MgZn₄O₅ (#160), biaxial ε∥ = +1%, (101̄0) plane by DFT-PBEsol → lattice constant c 39.79 Å, density 5.082 g/cm³, mean distance to the nearest neighbour 1.978 Å, shortest distance from Zn to its first shell of neighbours 1.979 Å, longest distance from Zn to its first shell of neighbours 1.988 Å, strain normal to the (10-10) plane -1.103 %
Pb₂Nb₂O₇ pyrochlore, biaxial ε∥ = -2.4%, (001) plane by DFT-PBE → mean electron mass 0.89 electron masses
ScGaNb₂O₈ (#21) by DFT-r2SCAN → density 4.644 g/cm³, mean distance to the nearest neighbour 1.956 Å, lattice constant a 5.459 Å, lattice constant b 10.29 Å, lattice constant c 5.457 Å, mean distance from the Ga site to its 6 nearest neighbours 2.044 Å
TiO2 (Fd-3m), -0.75% biaxial strain in the (110) plane by DFT-PBE → calculated band gap 3.20 eV [experiment: unstrained TiO2 (phase not stated): band gap 3.2 eV (bulk)]